When Ti substituting for Si at the (211) twin boundary in C11b WSi2 (solute replacing Si at 2.5 Å from the GB plane, coverage of 1 atom per 0.85 nm²) is calculated with r²SCAN (remark: not checked against measurements), the E_seg relative to a substitutional site in bulk WSi2 (negative if bound) is -0.68 eV.